Computed values

orthorhombic MoW2 (001) surface (Fmmm, #69), 13.4 Å thick layer by PW91 => D(E) averaged from about 0.2 eV below to about 0.2 eV above E_F 0.652 states/eV per atom